First-principles data

Calculations on a nanosheet of palladium selenide (Pd2Se3) [Cmcm] (layer count 2) with HSE06+D3 yield an electron affinity (EA) of 4.3 eV.